DFT results

We ran r²SCAN on La2PtRhP2 (lanthanum platinum rhodium phosphide) (#187) and found that its average DOS within approximately ±0.2 eV of the Fermi level is 0.297 states/eV per atom, its direction-averaged Drude plasma frequency is 3.390 eV, its intraband plasma frequency ω_p (E ∥ ab) is 4.119 eV, its unscreened plasma frequency along c is 0.732 eV, its product of resistivity and electron mean free path, averaged over directions is 25.96 10⁻¹⁶ Ω m² and its ρλ perpendicular to the c-axis is 17.61 10⁻¹⁶ Ω m².